Calculated properties

At the RPBE//rev-vdW-DF2 level, WOCl₄(g) + 4/3 NH₃(g) = W(s) + 2/3 N₂(g) + 1/2 O₂(g) + 4 HCl(g) (remark: this method missed its lab check, putting depositions too far uphill) shows an electronic contribution to the reaction energy of 4.65 eV, a ΔG_rxn (200 °C, each gas at 1 bar) of 2.44 eV, a ΔG_rxn (300 °C, each gas at 1 bar) of 2.06 eV and a ΔG_rxn (400 °C, each gas at 1 bar) of 1.68 eV.